Simulation summary

- alpha-MoSi2 (I4/mmm): RPBE + Boltzmann transport with electron-phonon scattering (remark: the same calculation in r2SCAN missed its lab check on Hall coefficients for a constant mean free path) initial slope dρ_H/dB of the ordinary Hall resistivity for B ∥ a at 295 K (negative if electron-like) -3.37 ×10⁻¹⁰ m³/C, ordinary Hall coefficient R0 in the low-field limit (T = 295 K, H ∥ c, negative for electrons) 54.9 ×10⁻¹⁰ m³/C, orientationally averaged weak-field ordinary Hall coefficient at 295 K 16.0 ×10⁻¹⁰ m³/C, Hall mobility μH limited by electron-phonon scattering (T = 295 K, from orientationally averaged quantities) 93 cm²/(V s)
- half-Heusler MgNiSb (F-43m, #216), at the r2SCAN equilibrium geometry: r²SCAN + Boltzmann transport with a constant mean free path (remark: this method missed its lab check) ordinary Hall coefficient R0 in the weak-field limit at 295 K (negative for electron-like carriers) 2.18 ×10⁻¹⁰ m³/C
- fcc La (Fm-3m), r2SCAN structure: r²SCAN + Boltzmann transport with a constant mean free path (remark: this method missed its lab check; the structure isn't fully relaxed; the lattice has imaginary phonons at 295 K in one or more functionals) ordinary Hall coefficient R0 in the weak-field limit at 295 K (negative for electron-like carriers) -0.119 ×10⁻¹⁰ m³/C
- Sr2GeN2 (Cmce, #64), r2SCAN-optimized geometry with lattice parameters a < b < c: PBEsol + Boltzmann transport with a constant mean free path (remark: the same calculation in r2SCAN missed its lab check; its Fermi surface is small, so slight doping could change this greatly; the mean Hall coefficient's sign depends on the scattering that is assumed; so anisotropic that a polycrystal's value can lie far from the mean) initial slope dρ_H/dB of the ordinary Hall resistivity for B ∥ a at 295 K (negative if electron-like) 108 ×10⁻¹⁰ m³/C, ordinary Hall coefficient for B ∥ b and ωcτ ≪ 1 at 295 K (RH < 0 for electrons) 33.4 ×10⁻¹⁰ m³/C, ordinary Hall coefficient R0 in the low-field limit (T = 295 K, H ∥ c, negative for electrons) -435 ×10⁻¹⁰ m³/C, orientationally averaged weak-field ordinary Hall coefficient at 295 K -97.9 ×10⁻¹⁰ m³/C
- BaSb2 (P21/m, #11), r2SCAN-optimized geometry with lattice parameters b < a < c: r²SCAN + SOC + Boltzmann transport with a constant relaxation time (remark: the same calculation in r2SCAN missed its lab check on Hall coefficients for a constant mean free path; without dispersion, so weakly bound layers or chains may lie too far apart; its Fermi surface is small, so slight doping could change this greatly) orientationally averaged weak-field ordinary Hall coefficient at 295 K -251 ×10⁻¹⁰ m³/C
- HfTe3 (P21/m), r2SCAN structure, axes b < a < c: LAK + Boltzmann transport with a constant relaxation time (remark: the same calculation in r2SCAN missed its lab check on Hall coefficients for a constant mean free path; without dispersion, so weakly bound layers or chains may lie too far apart; so anisotropic that a polycrystal's value can lie far from the mean; numerically unsure, as it hardly conducts in one direction) orientationally averaged weak-field ordinary Hall coefficient at 295 K -9.70 ×10⁻¹⁰ m³/C
- hexagonal Nb5Ge3, at the r2SCAN equilibrium geometry: LAK + Boltzmann transport with a constant mean free path (remark: the same calculation in r2SCAN missed its lab check; the mean Hall coefficient's sign depends on the scattering that is assumed) initial slope dρ_H/dB of the ordinary Hall resistivity for B ∥ a at 295 K (negative if electron-like) 7.96 ×10⁻¹⁰ m³/C, ordinary Hall coefficient R0 in the low-field limit (T = 295 K, H ∥ c, negative for electrons) -11.9 ×10⁻¹⁰ m³/C, orientationally averaged weak-field ordinary Hall coefficient at 295 K 1.35 ×10⁻¹⁰ m³/C
- MgRh6As4 (P-6m2, #187), at the r2SCAN equilibrium geometry: PBEsol + Boltzmann transport with a constant relaxation time (remark: the same calculation in r2SCAN missed its lab check on Hall coefficients for a constant mean free path) initial slope dρ_H/dB of the ordinary Hall resistivity for B ∥ a at 295 K (negative if electron-like) 0.746 ×10⁻¹⁰ m³/C, ordinary Hall coefficient R0 in the low-field limit (T = 295 K, H ∥ c, negative for electrons) 4.92 ×10⁻¹⁰ m³/C, orientationally averaged weak-field ordinary Hall coefficient at 295 K 2.14 ×10⁻¹⁰ m³/C
- NiSi (Pmmn, #59), r2SCAN-optimized geometry with lattice parameters a < b < c: r²SCAN + Boltzmann transport with a constant relaxation time (remark: this method missed its lab check on Hall coefficients for a constant mean free path; the mean Hall coefficient's sign depends on the scattering that is assumed) initial slope dρ_H/dB of the ordinary Hall resistivity for B ∥ a at 295 K (negative if electron-like) 2.73 ×10⁻¹⁰ m³/C, ordinary Hall coefficient for B ∥ b and ωcτ ≪ 1 at 295 K (RH < 0 for electrons) -0.668 ×10⁻¹⁰ m³/C, ordinary Hall coefficient R0 in the low-field limit (T = 295 K, H ∥ c, negative for electrons) 1.67 ×10⁻¹⁰ m³/C, orientationally averaged weak-field ordinary Hall coefficient at 295 K 1.24 ×10⁻¹⁰ m³/C
- PdSbSe (P213), r2SCAN structure: PBEsol + Boltzmann transport with a constant relaxation time (remark: the same calculation in r2SCAN missed its lab check on Hall coefficients for a constant mean free path; the mean Hall coefficient's sign depends on the scattering that is assumed) ordinary Hall coefficient R0 in the weak-field limit at 295 K (negative for electron-like carriers) -6.06 ×10⁻¹⁰ m³/C
- ZrNbP (Pnma, #62), r2SCAN-optimized geometry with lattice parameters b < a < c: r²SCAN + Boltzmann transport with a constant mean free path (remark: this method missed its lab check; the bands' parts of the mean Hall coefficient nearly cancel, so unequal scattering could change even its sign) initial slope dρ_H/dB of the ordinary Hall resistivity for B ∥ a at 295 K (negative if electron-like) -3.10 ×10⁻¹⁰ m³/C, ordinary Hall coefficient for B ∥ b and ωcτ ≪ 1 at 295 K (RH < 0 for electrons) -2.30 ×10⁻¹⁰ m³/C, ordinary Hall coefficient R0 in the low-field limit (T = 295 K, H ∥ c, negative for electrons) -6.99 ×10⁻¹⁰ m³/C, orientationally averaged weak-field ordinary Hall coefficient at 295 K -4.13 ×10⁻¹⁰ m³/C
- LaPt2Ge2 (P4/nmm, #129), at the r2SCAN equilibrium geometry: r²SCAN + Boltzmann transport with a constant relaxation time (remark: this method missed its lab check on Hall coefficients for a constant mean free path; so anisotropic that a polycrystal's value can lie far from the mean) initial slope dρ_H/dB of the ordinary Hall resistivity for B ∥ a at 295 K (negative if electron-like) 3.40 ×10⁻¹⁰ m³/C, ordinary Hall coefficient R0 in the low-field limit (T = 295 K, H ∥ c, negative for electrons) -1.08 ×10⁻¹⁰ m³/C, orientationally averaged weak-field ordinary Hall coefficient at 295 K 1.91 ×10⁻¹⁰ m³/C
- CaMgPd (Pnma, #62), r2SCAN-optimized geometry with lattice parameters b < a < c: HSE06 + Boltzmann transport with a constant mean free path (remark: the same calculation in r2SCAN missed its lab check) initial slope dρ_H/dB of the ordinary Hall resistivity for B ∥ a at 295 K (negative if electron-like) -1.52 ×10⁻¹⁰ m³/C, ordinary Hall coefficient for B ∥ b and ωcτ ≪ 1 at 295 K (RH < 0 for electrons) -0.514 ×10⁻¹⁰ m³/C, ordinary Hall coefficient R0 in the low-field limit (T = 295 K, H ∥ c, negative for electrons) -0.670 ×10⁻¹⁰ m³/C, orientationally averaged weak-field ordinary Hall coefficient at 295 K -0.900 ×10⁻¹⁰ m³/C
- NaTl (Cmcm, #63), structure relaxed with r2SCAN, axes chosen so that a > b > c: r²SCAN + SOC + Boltzmann transport with a constant mean free path (remark: the same calculation in r2SCAN missed its lab check; a component's sign depends on the scattering that is assumed; so anisotropic that a polycrystal's value can lie far from the mean) initial slope dρ_H/dB of the ordinary Hall resistivity for B ∥ a at 295 K (negative if electron-like) 6.64 ×10⁻¹⁰ m³/C, ordinary Hall coefficient for B ∥ b and ωcτ ≪ 1 at 295 K (RH < 0 for electrons) -4.79 ×10⁻¹⁰ m³/C, ordinary Hall coefficient R0 in the low-field limit (T = 295 K, H ∥ c, negative for electrons) 2.18 ×10⁻¹⁰ m³/C, orientationally averaged weak-field ordinary Hall coefficient at 295 K 1.34 ×10⁻¹⁰ m³/C
- CaSb2 (P21/m, #11), r2SCAN-optimized geometry with lattice parameters b < a < c: LAK + Boltzmann transport with a constant relaxation time (remark: the same calculation in r2SCAN missed its lab check on Hall coefficients for a constant mean free path; without dispersion, so weakly bound layers or chains may lie too far apart; a component's sign depends on the scattering that is assumed; so anisotropic that a polycrystal's value can lie far from the mean) orientationally averaged weak-field ordinary Hall coefficient at 295 K 27.2 ×10⁻¹⁰ m³/C
- Sr2Nb5O9 (P4/mmm, #123), at the r2SCAN equilibrium geometry: r²SCAN + SOC + Boltzmann transport with a constant mean free path (remark: the same calculation in r2SCAN missed its lab check; so anisotropic that a polycrystal's value can lie far from the mean) initial slope dρ_H/dB of the ordinary Hall resistivity for B ∥ a at 295 K (negative if electron-like) -2.82 ×10⁻¹⁰ m³/C, ordinary Hall coefficient R0 in the low-field limit (T = 295 K, H ∥ c, negative for electrons) -4.12 ×10⁻¹⁰ m³/C, orientationally averaged weak-field ordinary Hall coefficient at 295 K -3.25 ×10⁻¹⁰ m³/C